crystal	symmetry	functional	result
NaMoN2	P63/mmc, no. 194	PBE	spin polarization P of the electric current (P < 0 for minority spin) 0.0 %
YbZrO3	R3c, no. 161	DD-r2SCANH with spin-orbit coupling	excess of the smallest direct bandgap over the fundamental bandgap at the DD-r2SCANH level 0.04 eV
NaTe3	P4/nmm, no. 129	r2SCAN+rVV10	total magnetic moment per atom 0.00 μB per atom
MnPu2N3	Immm, no. 71	r2SCAN	heat of formation -1.36 eV/atom